First-principles data

compound & symmetry & case & functional & result \\
\hline
(010)-oriented Zr2Ti3Ge4 surface & P2_1/c & 10.3 Å film & r2SCAN+D3(BJ)-ATM & calculated energy band gap 0.00 eV \\
(100)-oriented BaBiS2F surface & P4/nmm & 10.3 Å film & PET-MAD-S 1.6+D3(BJ) (machine-learned potential) & specific surface energy 0.69 J m-2 \\